Computed values

RPBE run on S on the Si site at the (111) twin boundary in MnP-type NiSi, 1.14 nm² per solute atom (remark: not checked against measurements) finished: energy of the solute at its most stable segregation site minus that on a substitutional site in bulk NiSi = -0.49 eV